Crystal & Case & Method & Remark & Activation barrier for capture of an electron at charge 0, Marcus model [eV] & non-radiative hole-capture barrier by Marcus theory, starting from charge state -1 [eV] \\
\hline
Si & As-Si pair (As_Si–Si_i), net magnetization 1 μB (q = 0), 0 μB (q = -1) & HSE06 & it has rearranged away from the named sites; other motions may carry the capture; one vibration describes it poorly; such barriers missed their lab check, and real ones can be far lower & 0.08 & 0.88 \\